DFT results

- Sr-In-Ga compound Sr4InGa2 (#166): DFT (r2SCAN) ρλ along the worst axis 53.2 ×10⁻¹⁶ Ω m², degree of transport spin polarisation -82 %